GGA-PBEsol predicts that Ga3VNb2F18 (P-1) (remark: doubtful: the cell and its end members may not have kept one structure) has an energy of mixing from NbGaF6 and VGaF6 in the R-3 structure of 82.48 meV/atom.